Task: estimate the HSE06 on r2SCAN+rVV10 geometries result for layered hexagonal (held flat) ZnO with Se on 8.33% of the anion sites (stress-free, Zn48O44Se4 cell) (remark: this method missed its lab check).
Answer: calculated Eg (counting any defect levels) 2.32 eV

Q: What does CCSD(T)//ωB97X-D3(BJ) give for the gas-phase dissociative electron attachment e⁻ + AlMe2(CH2tBu) → AlMe(CH2tBu)⁻ + CH3 (remark: not checked against measurements)?
A: The thermochemical threshold at 0 K is 2.44 eV.

Task: estimate the LAK on r2SCAN geometries result for an O atom (bonded to 3 In and 1 Ga; to 2 In, 1 Ga and 1 Zn without the defect; 2.74 Å from the defect) at interstitial H (charge -1; as a hydroxyl; nearest metals Zn at 2.6 Å, In at 2.6 Å, Ga at 2.6 Å, Zn at 2.6 Å and Ga at 2.7 Å) in amorphous multicomponent oxide with In, Ga and Zn cations in a mole ratio of 5:1:3 (remark: such values missed their lab check; a learned potential made the glass; it may ionize in a larger cell; metals trap two of the electrons, and in HSE06 such forms are almost never as stable as charge +1; includes a lasting rearrangement of the glass).
Answer: C_Q (e²qQ/h) of ¹⁷O 3.88 MHz

Q: What does r2SCAN give for a Ca-for-Y substitution in C-type yttria (6-fold O-coordinated Y site, mean distance 2.28 Å, total magnetic moment 1 μB for q = 0 and 0 μB for q = -1) (remark: the same atoms are lower as another defect; depends on the cell's size; the host also self-traps holes; from an extrapolated curve; such barriers missed their lab check, and real ones can be far lower)?
A: The classical activation energy for hole capture at charge -1, from the CC diagram is 0.02 eV and the Marcus activation energy for hole capture by the defect in charge state -1 is 0.02 eV.